Simulation summary

DFT-r2SCAN run on Hf2As3 [P4/nmm, no. 129] finished: density = 9.77 g/cm³, energy above competing phases = 38 meV/atom, cohesive energy = 5.19 eV/atom, states at Fermi level = 0.23 per eV per atom